Calculated properties

HISS predicts that a magnesium dopant on a hafnium site (Mg_Hf) in monoclinic HfO2 [P21/c] (total magnetic moment 1 μB for q = +1 and 0 μB for q = 0) (remark: the same atoms are lower as another defect; from an extrapolated curve; such values missed their lab check) has an E_rel (q = +1, from the q = 0 geometry) of 1.50 eV and a HR factor, q = +1, starting at the q = 0 geometry of 40.